r²SCAN predicts that SrHfO3 [Pnma] has a net spin moment of 0.00 Bohr magnetons per atom.

GGA-PBE predicts that Th3Sn [Pm-3m] has a net spin moment of 0.00 Bohr magnetons per atom.

r²SCAN+rVV10 gives Ir$_{4}$Cd$_{2}$B$_{3}$ [Imm2, no. 44] a net spin moment of 0.00 Bohr magnetons per atom.

r²SCAN gives KLaBe$_{4}$N$_{4}$ [P4/nbm, no. 125] a net spin moment of 0.00 Bohr magnetons per atom.

r²SCAN gives TbAuGe [P6$_{3}$mc, no. 186] (remark: 4f moments left out) a net spin moment of 0.00 Bohr magnetons per atom.

r²SCAN+rVV10 gives ThO [Fm-3m] a net spin moment of 0.00 Bohr magnetons per atom.

r²SCAN gives Li$_{7}$Sr$_{2}$CuN$_{4}$ [Imm2, no. 44] a net spin moment of 0.00 Bohr magnetons per atom.

r²SCAN predicts that LaTeCl [P4/nmm, no. 129] has a net spin moment of 0.00 Bohr magnetons per atom.

r²SCAN+rVV10 predicts that niobium monoarsenide (NbAs) [P-6m2, no. 187] has a net spin moment of 0.00 Bohr magnetons per atom.

r²SCAN+rVV10 gives CsCe2N3 [P-3m1] a net spin moment of 0.00 Bohr magnetons per atom.

r²SCAN gives Zr$_{12}$P$_{13}$Se$_{11}$ [Pmm2, no. 25] a net spin moment of 0.00 Bohr magnetons per atom.

r²SCAN gives Rb2Cu9S6 [Pm] a net spin moment of 0.00 Bohr magnetons per atom.

r²SCAN+rVV10 predicts that Li$_{3}$LaBi$_{2}$ [P-3m1, no. 164] has a net spin moment of 0.00 Bohr magnetons per atom.

r²SCAN predicts that ScPdGa$_{4}$ [Cmcm, no. 63] has a net spin moment of 0.00 Bohr magnetons per atom.

r²SCAN+rVV10 gives CsKCu$_{4}$Si$_{2}$ [P6$_{3}$/mmc, no. 194] a net spin moment of 0.00 Bohr magnetons per atom.

GGA-PBE predicts that L12 LaPb$_{3}$ has a net spin moment of 0.00 Bohr magnetons per atom.